Simulation summary

r2SCAN predicts that the (11-20) surface of InAlPSb (R3m) (6.4 Å film) has an ionization potential of 5.31 eV. PBEsol predicts that the (001) surface of ZnSb2O6 (P42/mnm) (4.7 Å film) has an ionization potential of 7.09 eV. PBEsol predicts that an isolated sheet of HfPtSSe3 (Cm) (1 layer) (remark: doubtful) has an ionization potential of 5.33 eV. r2SCAN predicts that Al2PAs(11-20) surface (P3m1) (11.8 Å film) has an ionization potential of 5.78 eV. HSE06 predicts that an isolated sheet of BN (P-6m2) (2 layers) (remark: doubtful) has an ionization potential of 6.62 eV. r2SCAN gives the (010) surface of AlTaN2O (Cc) (6.1 Å film) an ionization potential of 5.16 eV. PBE predicts that the (001) surface of InScO3 (C2/m) (13.3 Å film) has an ionization potential of 6.38 eV. HSE06 gives a neutral W vacancy (next to 5 S and 1 Se) in a sheet of W3S5Se (27-atom cell) (remark: doubtful) an ionization potential of 5.65 eV. PBE0@PBE predicts that monoclinic InNbO4(001) surface (5.2 Å film) has an ionization potential of 8.60 eV. PBE predicts that thortveitite-type In2Si2O7(110) surface (5.2 Å film) has an ionization potential of 7.22 eV. HSE06 gives the (10-11) surface of TiO2 (P3221) (3.9 Å film) an ionization potential of 8.52 eV. In experiments on TiO2 (phase not stated), the ionisation energy is 7.3 eV. PBEsol gives InGa2P2Sb(100) surface (I-4m2) (4.1 Å film) an ionization potential of 4.76 eV.